Computed values

[r2SCAN] ordered Ga0.4Al0.6P [Cm], Zn replacing Al (site 1 of 3), with 11.1% zinc: average distance from the dopant site to its 4 nearest neighbors = 2.362 Å, atomic volume change ΔΩ/Ω_0 = -0.215 %